Simulation summary

compound; symmetry; system; theory; remark; largest spin moment on one atom [μB]
BaH2Cu3V2O10; C2/m; -; r²SCAN+D3(BJ); not the ground state; 0.714
ordered In0.125Al0.875As; Pmm2; neutral arsenic vacancy defect (Vac_As) (site 2 of 6), 32 atoms/cell; LMBJ; -; 0.048